According to r²SCAN, a Zn atom (bonded to 4 O; 2.04 Å from the defect) at an O vacancy (charge +2; the missing O was bonded to 4 Zn; nearest metals Zn at 1.9 Å, Zn at 2.0 Å, Zn at 2.2 Å, Zn at 2.5 Å and Zn at 3.4 Å) in amorphous phase of In-Ga-Zn-O with 1:1:4 cation stoichiometry (remark: not checked against measurements; a learned potential made the glass; includes a lasting rearrangement of the glass; without the cell's charged background, about 0.2 eV higher per unit of positive charge; with the core hole its sign may differ) has an initial-state Zn 1s binding-energy shift (relative to its element's mean in the defect-free film) of 0.67 eV and an initial-state Zn 1s binding-energy shift (relative to the same atom without the defect) of 0.57 eV.

According to r²SCAN, a Zn atom (bonded to 4 O; 3.02 Å from the defect) at an O vacancy holding one H (charge -1; as H on metal; the missing O was bonded to 1 In and 2 Zn; nearest metals Zn at 1.7 Å, Zn at 1.9 Å, In at 2.1 Å, Zn at 3.3 Å and Zn at 3.5 Å) in a-In-Zn-O (cation ratio In:Zn = 1:1) (remark: not checked against measurements; a learned potential made the glass; it may ionize in a larger cell; metals trap two of the electrons, and in HSE06 such forms are almost never as stable as charge +1; without the cell's charged background, about 0.2 eV higher per unit of positive charge; with the core hole its sign may differ) has an initial-state Zn 1s binding-energy shift (relative to its element's mean in the defect-free film) of 0.00 eV and an initial-state Zn 1s binding-energy shift (relative to the same atom without the defect) of 0.03 eV.

At the r²SCAN level, a Zn atom (bonded to 4 O; 3.75 Å from the defect) at interstitial H (charge -1; as a hydroxyl; nearest metals Zn at 2.3 Å, Zn at 2.3 Å, Zn at 2.4 Å, Zn at 2.4 Å and Zn at 2.5 Å) in amorphous Ga-Zn oxide (Ga:Zn = 1:5) (remark: not checked against measurements; a learned potential made the glass; it may ionize in a larger cell; metals trap two of the electrons, and in HSE06 such forms are almost never as stable as charge +1; includes a lasting rearrangement of the glass; without the cell's charged background, about 0.2 eV higher per unit of positive charge; with the core hole its sign may differ) shows an initial-state Zn 1s binding-energy shift (relative to its element's mean in the defect-free film) of -0.18 eV and an initial-state Zn 1s binding-energy shift (relative to the same atom without the defect) of -0.20 eV.